Crystal  Space group  Theory  Remark  Magnetic moment per atom [μB/atom]
Li5Mn3Fe2N5  Pmn21  LDA  the magnetic order is undecided  0.12
Mn₆Ga₂Ge (manganese gallium germanide)  No. 12  r2SCAN  the magnetic order is undecided  0.00
LuNbO₃ (lutetium niobium oxide)  No. 2  r2SCAN  -  0.00
Cr₄Ge₃ (chromium germanide)  No. 12  r2SCAN  -  0.00
Rb₈Ag₂WS₈ (rubidium silver tungsten sulfide)  No. 5  r2SCAN  -  0.00
Ca2La7Ni3N9  C2/m  r2SCAN  -  0.10
Ba3BiSnO4  P4mm  r2SCAN  -  0.00
Cr1 Ge1 H1 O4  No. 4  r2SCAN  -  0.00
intermetallic MnFe₅  No. 216  r2SCAN  -  2.56
S2 Te1  No. 3  r2SCAN+rVV10  -  0.00
KLaSi (potassium lanthanum silicide)  No. 2  r2SCAN  -  0.01
TiSi₃ (titanium silicide)  No. 51  r2SCAN  -  0.00